DFT results

Formula  System  Functional  Remark  Result
unsupported (101) nanosheet comprising 8 cationic layers of orthorhombic Pca21-ZrO2  polar c axis, coverage of 5 H2O per 37 Å² on each face  r2SCAN on r2SCAN+rVV10 geometries  the same calculation in r2SCAN+rVV10 missed its lab check; includes the effect of the field from its faces' net charge; it may have no barrier to the lower form; only metastable  adsorption energy per H2O relative to the bare film (negative if favorable) -1.130 eV
a free-standing (011) film of 8 cation layers cut from polar orthorhombic (Pca21) HfO2  polar axis c, with 1 × (O²⁻ added on the positive face and O²⁻ taken off on the negative face) per 37 Å² cell  one-shot HSE06 on r2SCAN+rVV10 orbitals and geometries  not checked against measurements; includes the effect of the field from its faces' net charge; it may have no barrier to the lower form; rough, as the bare film leaves this phase; only metastable  energy of the modified slab minus that of the bare slab, per pair of charges added to the faces 2.055 eV
unsupported (001) nanosheet comprising 12 cationic layers of orthorhombic Pca21-Hf0.5Zr0.5O2  c-axis polarization, plane-by-plane Hf/Zr alternation, 1 extra F⁻ on the + surface and as many F in place of O on the − surface per 26 Å² cell  r2SCAN+rVV10  not checked against measurements; rough, as the bare film leaves this phase  energy change relative to the clean slab per surface charge pair added, with HF uptake and H2O release (negative if favourable) -2.725 eV